Calculated properties

Formula; Symmetry; Theory; Transverse wave speed c_T in a polycrystalline solid [km/s]; θ_D from the mean sound velocity [K]
Cd₃STeSe; Cm, No. 8; PBEsol; 1.664; 181.9
Hg2SnGeAs3P; P1; PET-MAD-S 1.6 (machine-learned potential); 2.000; 224.4
MgLiCuSnSe₄; I-4, No. 82; PBEsol; 1.897; 219.0
Al4NPAs2; P-4m2; PBEsol; 3.711; 467.2
ordered Hg₀.₅Zn₀.₅Se₀.₅Te₀.₅; Cc, No. 9; r2SCAN; 1.700; 185.3
HfAuPtZn; F-43m, No. 216; HSE06; 1.048; 138.2
Hf₆W₃PdAu₂; Cmmm, No. 65; PET-MAD-S 1.6 (machine-learned potential); 1.883; 237.3
RhPt₂Cu; Pmmm, No. 47; PBEsol; 2.332; 325.0
ordered Cd₀.₅Zn₀.₅Se₀.₇₅Te₀.₂₅; Pm, No. 6; PBEsol; 1.847; 207.0
SrZnPd₄; Cmmm, No. 65; PBEsol; 2.310; 295.1
TaMoAuPt; Pmmm, No. 47; rev-vdW-DF2; 2.452; 322.8
Ga₃BP₄; P-4m2, No. 115; PBEsol; 3.960; 501.2